## Ti6ZrSb6(10-11) surface (space group P6/mmm), 12.9 Å thick layer
DFT-HSE06 results
remark: doubtful: it includes the strain energy of another functional's geometry
surface energy: 1.25 J/m2

## BiSnTi4N2(11-20) surface (space group P-6m2), 6.4 Å thick layer
DFT-r2SCAN results
surface energy: 1.34 J/m2

## ordered In0.2Ga0.2Al0.6Sb(010) surface (space group Cm), 6.6 Å thick layer
DFT-r2SCAN results
surface energy: 0.62 J/m2

## InMgLi2(110) surface (space group Fm-3m), 9.4 Å thick layer
HSE12s+SOC results
remark: doubtful: it includes the strain energy of another functional's geometry
surface energy: 0.68 J/m2

## Zr2Fe2CSi2(100) surface (space group C2/m), 7.9 Å thick layer
DFT-PBEsol results
surface energy: 3.01 J/m2

## Al2Y6C(111) surface (space group Fm-3m), 16.6 Å thick layer
DFT-PBEsol results
surface energy: 1.10 J/m2

## Ag2HgGeSe2Te2 (space group Fmm2), (110) surface, 12.3 Å film
DFT (LDA) results
remark: doubtful: it includes the strain energy of another functional's geometry
surface energy: 0.53 J/m2

## ZnRu6V5(010) surface (space group Cmmm), 18.9 Å thick layer
DFT-HSE06 results
remark: doubtful: it includes the strain energy of another functional's geometry
surface energy: 2.88 J/m2

## YAu3 (space group Pmmn), (001) surface, 10.2 Å film
DFT-PBEsol results
surface energy: 1.38 J/m2

## InZnLaMg(110) surface (space group F-43m), 12.8 Å thick layer
DFT-r2SCAN results
surface energy: 0.80 J/m2

## Al2Ti(10-10) surface (space group P63/mmc), 13.2 Å thick layer
PET-OMAD-S (machine-learned potential) results
surface energy: 1.59 J/m2

## IrNaS2(10-10) surface (space group P-3m1), 9.4 Å thick layer
SCAN results
remark: doubtful: it includes the strain energy of another functional's geometry
surface energy: 0.95 J/m2

## Ag2CaBa2S4(010) surface (space group C2/m), 6.1 Å thick layer
DFT-r2SCAN results
surface energy: 0.95 J/m2

## wolframite-type MoFeO4(110) surface, 3.6 Å thick layer
DFT-HSE06 results
remark: doubtful: it includes the strain energy of another functional's geometry
surface energy: 0.65 J/m2

## Al3Ag(100) surface (space group P4/nmm), 10.1 Å thick layer
HISS results
remark: doubtful: it includes the strain energy of another functional's geometry
surface energy: 1.05 J/m2

## Rh3Ta(0001) surface (space group P63/mmc), 6.6 Å thick layer
DFT-PBEsol results
surface energy: 2.68 J/m2

## ordered Rb0.5Li0.5Cl(100) surface (space group Cmcm), 6.1 Å thick layer
DFT-PBEsol results
surface energy: 0.27 J/m2

## InP(100) surface (space group P42/mnm), 17.9 Å thick layer
vdW-DF-cx results
remark: doubtful: it includes the strain energy of another functional's geometry
surface energy: 0.53 J/m2
experiment: InP (F-43m): surface energy 0.86 J/m² ((110) face, fracture surface energy)

## Al5NAs4(010) surface (space group Cm), 5.8 Å thick layer
DFT (LDA) results
remark: doubtful: it includes the strain energy of another functional's geometry
surface energy: 0.91 J/m2

## V4SiSb2(101) surface (space group I4/mcm), 8.4 Å thick layer
DFT-HSE06 results
remark: doubtful: it includes the strain energy of another functional's geometry
surface energy: 1.55 J/m2

## V5Cr4Zn (space group P4/mmm), (101) surface, 11.4 Å film
MACE-MPA-0 (machine-learned potential) results
surface energy: 2.86 J/m2

## BiInAu2Ba(100) surface (space group I-4m2), 9.4 Å thick layer
PET-OMat-S (machine-learned potential) results
surface energy: 0.50 J/m2

## Ni5Co(001) surface (space group P2/m), 18.0 Å thick layer
vdW-DF-cx results
remark: doubtful: it includes the strain energy of another functional's geometry
surface energy: 2.61 J/m2

## LaCaAsSe(11-20) surface (space group R3m), 10.7 Å thick layer
DFT-HSE06 results
surface energy: 1.01 J/m2

## Cs3H2F(001) surface (space group Immm), 13.0 Å thick layer
DFT-PBEsol results
surface energy: 0.22 J/m2

## HoAgTe2 (space group P-421m), (001) surface, 9.3 Å film
DFT-PBEsol results
surface energy: 0.43 J/m2

## WCs2Br6(110) surface (space group Fm-3m), 11.2 Å thick layer
r2SCAN+rVV10 results
remark: doubtful: it includes the strain energy of another functional's geometry
surface energy: 0.21 J/m2

## Sn3Au3Sr(010) surface (space group Pmmn), 11.2 Å thick layer
HSEsol results
remark: doubtful: it includes the strain energy of another functional's geometry
surface energy: 0.85 J/m2

## Al2SSe2(110) surface (space group Imm2), 10.8 Å thick layer
DFT-PBEsol results
surface energy: 0.49 J/m2

## AlZnNO(100) surface (space group Pca21), 5.5 Å thick layer
r2SCAN+D3(BJ)-ATM results
surface energy: 1.64 J/m2

## Cu3NiCo2(11-20) surface (space group P3m1), 7.4 Å thick layer
DFT-r2SCAN results
surface energy: 2.15 J/m2

## InLa5Se4(110) surface (space group I4/m), 13.7 Å thick layer
BEEF-vdW results
remark: doubtful: it includes the strain energy of another functional's geometry
surface energy: 0.74 J/m2